First-principles data

orthorhombic WNb$_2$VO$_8$ (#47)
functional: MACE-MPA-0 (machine-learned potential)
remark: doubtful: it relaxed to a cell whose proportions differ from the given one's by over 8%
Hill-averaged shear modulus G$_H$: 57.19 GPa
VRH-averaged elastic modulus E: 153.1 GPa
highest Gamma-point phonon wavenumber of the calculated cell: 629.4 cm-1
ΔE$_{mix}$ vs. Pmmm WV$_3$O$_8$ and Pmmm WNb$_3$O$_8$: -72.17 meV/atom

Zn$_2$PI, neutral V$_\text{Zn}$ center (3-fold site) in a sheet, simulation box of 36 atoms
functional: DFT-PBE
remark: doubtful
total spin magnetic moment of the cell: 0.500 μ_B
largest atomic spin magnetic moment: 0.049 μ_B

orthorhombic TaNbCN (#44)
functional: DFT-PBE
cell volume per atom: 11.2 Å^3/atom

trigonal ordered HfSSe$_{0.5}$Te$_{0.5}$ (#156), neutral V$_\text{Hf}$ center (6-fold site), 24-atom host supercell, chemical potentials taken from the elemental phases
functional: rVV10
remark: doubtful: the cell, or its vacuum, may be too small for this result
formation energy E$_f$: 6.11 eV

trigonal InGa$_2$PAs$_2$ (#156), (11$\bar{2}$0) slab, t$_{film}$ = 4.1 Å
functional: DFT-r2SCAN
surface energy σ: 0.51 J/m^2

monoclinic ordered Zr$_{0.5}$Ti$_{0.5}$NCl (#10), 2D sheet, 2 monolayers
functional: DFT (LDA)
valence band maximum below the vacuum level: 6.97 eV

rhombohedral ordered AlP$_{0.4}$As$_{0.6}$ (#160), (11$\bar{2}$0) slab, t$_{film}$ = 4.0 Å
functional: PBE+D4
EA: 3.72 eV

monoclinic ordered TiSi$_{0.5}$Ge$_{1.5}$ (#5), (1 0 0) slab, t$_{film}$ = 6.5 Å
functional: PW91
density of states N(E) averaged over approximately E$_F$ ± 0.2 eV: 0.683 states/eV per atom

rhombohedral Pb$_3$Si$_5$ (#160), (11$\bar{2}$0) slab, t$_{film}$ = 10.7 Å
functional: DFT-PBE
workfunction: 4.45 eV

orthorhombic Cs$_2$CrS$_2$ (#72), Br$_\text{S}$ center, 25% Br substitution
functional: rSCAN
remark: doubtful
density of states N(E) averaged over approximately E$_F$ ± 0.4 eV: 0.195 states/eV per atom
spin polarization ratio near the Fermi energy: 99.97 %

Sc2InAlN4 (P2/m), Sr substituting for Sc (site 1 of 2), under -0.5% of biaxial strain in the (001) plane (on the ordered crystal's own axes), 1 in 8
functional: DFT (LDA)
substitutional energy: 5.81 eV

Zn3Al2S6 (R3), As substituting for S (site 3 of 4), 1 in 18
functional: PBE0@PBE
remark: doubtful
calculated maximum gap around the Fermi energy: 2.361 eV

monoclinic ordered MoS$_{0.5}$Se$_{1.5}$ (#10), 2D sheet, 1-layer-thick film
functional: vdW-DF-cx
remark: doubtful
EA: 3.83 eV

face-centered cubic titanium, (1 1 0) slab, t$_{film}$ = 8.6 Å
functional: DFT-r2SCAN
density of states N(E) averaged over approximately E$_F$ ± 0.2 eV: 1.208 states/eV per atom

CuBiOTe (P4/nmm), neutral O vacancy, 32-atom cell
functional: DFT-PBE
remark: doubtful: the average over energy may be far from the value at the Fermi level itself, and can even change the other way
density of states N(E) averaged over approximately E$_F$ ± 0.4 eV: 0.165 states/eV per atom

MnVO4 (Pmn21), (100) surface, 7.2 Å film
functional: DFT-PBE
net spin moment: 0.67 μB per atom

orthorhombic W$_2$MoSi$_6$ (#21), (0 0 1) slab, t$_{film}$ = 19.9 Å
functional: DFT-PBEsol
workfunction: 4.33 eV

HfSeTe (P3m1), Br substituting for Se, 1 in 9
functional: PBE+D3(BJ)
substitutional energy: -0.03 eV

PbSnTe2, (110) film, about 10 Å thick ({100} on the underlying cubic axes)
functional: DFT (LDA)
EA: 4.09 eV

orthorhombic ordered LiTa$_{0.5}$Nb$_{0.5}$O$_3$ (#38), neutral V$_\text{O}$ center (next to 1 Li, 1 Nb and 1 Ta), simulation box of 30 atoms
functional: DFT-PBE
mean outward relaxation of the nearest neighbours around the defect: 0.103 angstrom
largest displacement of a host atom: 0.212 angstrom

monoclinic Nb$_2$W$_2$Mo (#12), (1 0 0) slab, t$_{film}$ = 19.7 Å
functional: DFT-PBE
density of states N(E) averaged over approximately E$_F$ ± 0.2 eV: 0.682 states/eV per atom

tetragonal ZrTiCoSi$_2$ (#119), (1 0 0) slab, t$_{film}$ = 3.8 Å
functional: DFT-PBEsol
surface energy σ: 1.90 J/m^2

monoclinic Pt$_3$Pd$_2$Ni$_3$Si$_4$ (#6), As$_\text{Si}$ center (next to 2 Ni, 1 Pd and 4 Pt), site fraction 1/8
functional: PET-OMAD-S (machine-learned potential)
substitutional energy: 1.51 eV

tetragonal SrCaScVO$_6$ (#82)
functional: PW91
remark: doubtful
conduction-band effective mass: 1.09 mₑ

hexagonal WSi2 (P6222), V substituting for W, 1 in 9
functional: DFT-r2SCAN
cell length a: 4.586 angstrom
length of lattice vector c: 6.543 angstrom
average bond length at the dopant site (10 nearest neighbors): 2.578 angstrom
lattice volume change on a per-atom basis: -0.690 %

rhombohedral ScIn$_3$O$_6$ (#146)
functional: DFT-PBEsol
cell volume per atom: 12.4 Å^3/atom

orthorhombic BiSeCl (bismuth selenide chloride) (#62), (0 0 1) slab, t$_{film}$ = 7.5 Å
functional: PBE+D4
remark: doubtful: it includes the strain energy of another functional's geometry
surface energy σ: 0.21 J/m^2

monoclinic Ge$_2$BiSbSe$_5$ (#8)
functional: DFT-PBEsol
mean nearest-neighbour (NN) distance of selenium for a coordination number of 4: 2.820 angstrom

Hf3AlC (Cmcm)
functional: DFT-PBEsol
density of states N(E) averaged over approximately E$_F$ ± 0.4 eV: 0.560 states/eV per atom
Hill-averaged shear modulus G$_H$: 103.7 GPa
VRH-averaged elastic modulus E: 252.7 GPa
highest Gamma-point phonon wavenumber of the calculated cell: 599.9 cm-1
Hill-averaged Poisson ratio: 0.218
isotropic aggregate V$_P$: 5.057 km s⁻¹

monoclinic KFeSe$_2$ (#15), Ni$_\text{Fe}$ center, site fraction 1/8
functional: LDA+U
total spin magnetic moment of the cell: 2 μ_B
largest atomic spin magnetic moment: 3.557 μ_B

B2 IrAl, (1 1 0) slab, t$_{film}$ = 16.9 Å
functional: DFT-PBEsol
workfunction: 5.09 eV

monoclinic ordered W$_{0.5}$Mo$_{0.5}$Te$_2$ (#8), 2D sheet, 3 monolayers
functional: rVV10
mean NN distance: 2.765 angstrom
thickness between the outermost atoms: 17.93 angstrom
average layer spacing d$_{avg}$: 7.138 angstrom